amorphous Ga-Zn oxide (Ga:Zn = 1:1), O atom (bonded to 3 Ga; 3.46 Å from the defect) at an O vacancy holding two H (charge +2; as one H on metal and a hydroxyl; the missing O was bonded to 2 Ga and 1 Zn; nearest metals Ga at 1.5 Å, Zn at 2.4 Å, Ga at 2.5 Å, Zn at 3.1 Å and Zn at 3.3 Å); HSE06 on r²SCAN geometries (remark: such values missed their lab check; a learned potential made the glass); quadrupole coupling C_Q of ¹⁷O 6.26 MHz
hydroxylated α-Al2O3(0001) slab carrying 15.3 bridging OH groups per square nanometer of surface, C atom (in C12H29N3Ta; bonded to 3 H and C; one of 7 alike) of the adsorbed product of the step O-H* + Ta(NtBu)(NEt2)3 → O-Ta(NtBu)(NEt2)2* + HNEt2, coverage 0.73 × 10¹⁴ cm⁻²; PBEsol ΔSCF on r²SCAN+rVV10 geometries (remark: its lab check passed, but had no case like this; the product may have lower forms); core-level C 1s binding energy (from the vacuum level of the adsorbate-free surface, calibrated to one measured line) 288.73 eV
transfer of one hydrogen atom from HCOOH* to the surface, leaving COOH*, on Ir(111) initially covered with 1.9 Cp rings/nm², surface cell area 1.61 nm²; RPBE//rev-vdW-DF2 (remark: the layer has a lower arrangement that the search missed; any barrier to entering the layer is left out); energy of the transition state relative to the gas-phase reactant 0.61 eV
Hf-site Ga near the a-HfO2/a-In3GaZn2O8 interface, distance to interface 2 = 0.7 Å, in a-HfO2, O coordination number 8; HSE (remark: one site in one model; shallow levels aren't counted); stable charge with the Fermi level at the VBM of amorphous In3GaZn2O8 0.00 e; stable charge with the Fermi level at the CBM of amorphous In3GaZn2O8 -1 e
a-InGaO (In:Ga = 1:1), O atom (bonded to 2 In and 1 Ga at 1.85 to 2.26 Å), undefected host, quenched structure no. 8; r²SCAN with semicore states (remark: such values missed their lab check; a learned potential made the glass; the sign means little, as η is near 1); quadrupole coupling C_Q of ¹⁷O 2.85 MHz
InP (indium monophosphide), oxygen-tin pair (O(P)–Sn(In)), trigonal C_3v center, charge q = 0; PBEsol at r²SCAN's lattice; mean distance from O to 3 In neighbours (for the defect's O, 64-site cell, one k-point) 2.191 Å
wurtzite GaN in P63mc, Ca on Ga's site next to Fe on Ga's site, charge +1, spin 5/2, about Cs symmetry, nucleus: Ga with 4 N at 1.92 to 1.97 Å, 5.29 Å from the atom with the most spin; r²SCAN on HSE06 geometries (remark: the ground state is unsure; the isotropic part lacks core polarization; in a test radical the isotropic part was over 25% off the all-electron value); isotropic ⁶⁹Ga hyperfine coupling a -17.5 MHz; axial ⁶⁹Ga hyperfine coupling b (A∥ = a + 2b) 0.55 MHz
monoclinic HfO2 in P21/c, F on O's site next to Si on Hf's site, charge 0, spin 1/2, on the O site with 3 Hf at a mean 2.08 Å, about C1 symmetry; r²SCAN on HSE06 geometries; net spin on all the F atoms 0.05 electrons; net spin on all the Hf atoms 0.05 electrons; net spin on all the O atoms 0.31 electrons; net spin on all the Si atoms 0.60 electrons
VN (vanadium(III) nitride) in P-6m2, lanthanum atom occupying a vanadium lattice site; r²SCAN; Bader charge of La 1.41 e; magnetic moment of La 0.07 μB; relaxation volume 17.4 Å³; shortest La-N distance 2.27 Å; shortest La-V distance 2.72 Å
layered hexagonal (held flat) GaN with Be on 4.17% of the cation sites and Ge on 4.17% of the cation sites, stress-free, one quasi-random Ga44Be2Ge2N48 cell; r²SCAN+rVV10; effective coordination number of N 3.4; mean bond length of N 1.912 Å
ligand-exchange pathway from SiH(OCH3)3 + BH3 to SiH2(OCH3)2 + BH2OCH3 in the gas phase; PBE0-D3(BJ)//ωB97X-D3(BJ) (remark: not checked against measurements); reaction enthalpy at 298 K -42.1 kJ/mol
H-terminated Si(001)-(2×1) except at the reaction site, reaction AsHC(CH3)3* → AsH2* + CH2C(CH3)2(g) (β-hydride elimination; the group's β H atom goes to the As atom that bore the alkyl) at the two atoms of one dimer (Si-AsHC(CH3)3 and Si-H), 2.36 nm² surface cell; rev-vdW-DF2//r²SCAN+rVV10 (remark: not checked against measurements; a lower path may exist; a spin crossing wasn't calculated; a structure isn't fully relaxed; its electronic state is in doubt; the saddle may be that of another motion); activation barrier 2.22 eV; reverse barrier (from the adsorbed products) 1.37 eV
interstitial Sn in PSG, P/Si = 0.125, charge state q = +1, electron chemical potential at midgap, average over the cells' most stable sites; PBEsol on r²SCAN geometries (remark: not checked against measurements; the glass is a bond-switching model); solution energy (against bulk Sn) 2.07 eV; solution energy (against a free Sn atom) -1.50 eV
Mo(CH2CHCH2)Cp(CO)2 adsorbed on Mo(110) precovered with 11.4 O per nm², surface cell area 1.75 nm²; RPBE//rev-vdW-DF2 (remark: the same calculation in rev-vdW-DF2 missed its lab check on clean surfaces; the layer rearranges into a higher form than its reference, and a lower one may exist; the layer has a lower arrangement that the search missed); adsorption energy (negative if bound) 1.85 eV
Ga dangling bond with three N back-bonds and added NH2 near the SiO2 interface on the polar faces of GaN, 0.7 Å from the SiO2/Ga-face GaN(0001) interface (interface 1), on the GaN side; TASK (remark: one site in one model; one charge is only metastable; a lower structure may be missing; the passivant also bonds to other atoms; its depth differs with its charge; the same calculation in HSE06 missed its lab check); transition level above valence band of GaN (+2/0) -0.06 eV; transition level above valence band of GaN (+1/0) -0.22 eV
the gas-phase oxidative addition Ni(CO)3 + HBr → NiHBr(CO)3; PW6B95-D3(BJ)//ωB97X-D3(BJ) (remark: the same calculation in ωB97M-V missed its lab check on transition metals' reaction enthalpies); reaction enthalpy at 298 K 2.9 kJ/mol
single Ga adatom on suspended monolayer 1H (trigonal prismatic) MoS2 with one Mo site occupied by Re; RPBE on r²SCAN+rVV10 geometries (remark: not checked against measurements); barrier to pass through the sheet from where it lands 4.45 eV
NbN (niobium(III) nitride) in P-6m2, zinc diffusion via vacancies, Nb-site species + V_Nb pair, chemical-potential range cut off by elemental precipitation or spontaneous vacancies, stability against other compounds not imposed; r²SCAN (remark: this method missed its lab check; diffusion in real samples may be far faster); activation energy of diffusion with equilibrium vacancies (Nb-rich) 5.45 eV; activation energy of diffusion with equilibrium vacancies (N-rich) 2.79 eV
rutile germanium oxide, fluorine-gallium pair (F(O)–Ga(Ge)), global-minimum configuration found for each charge state; DD-r²SCAN (remark: not checked against measurements); lowest principal value of the elastic dipole (positive if it expands the crystal) (charge 0) 2.1 eV; middle principal value of the elastic dipole (positive if it expands the crystal) (charge 0) 6.9 eV; highest principal value of the elastic dipole (positive if it expands the crystal) (charge 0) 9.6 eV
AlN (aluminium nitride), magnesium-zirconium pair (Mg(Al)–Zr(Al)), charge -1, spin 1/2, about Cs symmetry, nucleus: Zr with 5 N at 1.99 to 2.73 Å, part of the defect and with the most spin; PBEsol on HSE06 geometries (remark: hardly checked against measurements for such a metal; the orbital term is left out, and may be large; the isotropic part lacks core polarization); axial ⁹¹Zr hyperfine coupling b (A∥ = a + 2b) 18.0 MHz
C in Fd-3m, Te on C's site, charge +1, 1 unpaired electron; r²SCAN + T-matrix (remark: not checked against measurements; leaves out scattering by the defect's spin or reorientation); lowest resonant phonon-scattering frequency (sharp or broad, from the scattering phase shifts) 5.0 THz
β-Si3N4 in P63/m, C on Si's site next to Mg on Si's site, in its lowest form at each charge; r²SCAN (remark: not checked against measurements); transition level above valence band (-1/-2) 1.66 eV; pressure coefficient of the transition level's height above the valence band (-1/-2) 3 meV/GPa; pressure coefficient of the transition level's depth below the conduction band (-1/-2) 12 meV/GPa
amorphous SiO2 with 4.1 OH per nm², band of the C-C stretch of CH3 bonded to C (mixed with the rock of CH3 bonded to C; N-C stretch of CH3 bonded to N; the higher in wavenumber of 2 such; one mode per cell) at the reacting site after the step (O)2Hf(NEtMe)2* + H2O → (O)2Hf(NEtMe)(OH)* + HNEtMe (earlier: Hf(NEtMe)4 binds at O-H and loses NEtMe as HNEtMe, then the grafted group loses NEtMe as HNEtMe to another O-H), 1.5 nm² cell; rev-vdW-DF2 (remark: such values missed their lab check in r2SCAN+rVV10; one small patch, and a learned potential made the glass; the product may have lower forms); harmonic wavenumber 1047 cm-1
amorphous In-Ga-Zn oxide (In:Ga:Zn = 3:1:1), O atom (bonded to 3 In and 1 Ga; 3.66 Å from the defect) (the lower in shift of 2 such) at an O vacancy (charge +2; the missing O was bonded to 4 In; nearest metals In at 2.2 Å, In at 2.6 Å, In at 2.7 Å, In at 3.1 Å and In at 3.6 Å); r²SCAN (remark: not checked against measurements; a learned potential made the glass; without the cell's charged background, about 0.2 eV higher per unit of positive charge; with the core hole its sign may differ); initial-state O 1s binding-energy shift (relative to its element's mean in the defect-free film) 0.14 eV; initial-state O 1s binding-energy shift (relative to the same atom without the defect) -0.11 eV